Computed values

According to r2SCAN+rVV10, the etch step *Al + *OH + HF(g) + HF(g) → *Al-F + HF(g) + H2O(g) (HF turning OH into H2O, with a second HF as the proton's relay) on AlN(10-10), with one OH on each top Al and one H on each top N (0.93 nm² cell) (remark: not checked against measurements; the surface is metastable, as it has a lower form) has a co-adsorption energy of the two reactant molecules (negative if bound) of -1.62 eV, an overall reaction energy (isolated reactants to isolated products) of -0.43 eV, a ΔE_rxn (separated reactants → separated products, best site found) of -0.43 eV, a reaction energy from separated reactants to adsorbed products of -1.49 eV and an energy required to desorb both gaseous products of 1.06 eV.
At the rev-vdW-DF2 level, a single Mo-for-Ta substitution 3.7 Å deep in the N-terminated ε-TaN(10-11) slab shows a height of Mo relative to the top atomic plane of the clean surface of -3.71 Å, a Mo off-centering distance of 0.01 Å, a nearest Mo–N separation of 2.13 Å, a nearest Mo–Ta separation of 2.92 Å, a Bader net atomic charge Q(Mo) of 1.36 e and a greatest distance moved by a host atom of 0.03 Å.
According to CCSD(T)//ωB97X-D3(BJ), the gas-phase dissociative ionization e⁻ + MoCp(NH2)2 → MoCp(NH2) + NH2⁺ + 2 e⁻ (remark: not checked against measurements; a ground state's spin is unsure) has a reaction threshold energy from thermochemistry at 0 K of 14.27 eV.
According to DFT (r2SCAN), an O atom (bonded to 3 Ga; 2.66 Å from the defect) at interstitial H (charge -1; as a hydroxyl; nearest metals Ga at 2.4 Å, Ga at 2.5 Å, Ga at 2.6 Å, Ga at 2.6 Å and Ga at 2.9 Å) in Ga2O3 in the amorphous state (remark: such values missed their lab check; a learned potential made the glass; metals trap two of the electrons; includes a lasting rearrangement of the glass) has an electric quadrupole coupling constant C_Q of the O-17 nucleus of 6.09 MHz and a quadrupole asymmetry parameter η of 0.21.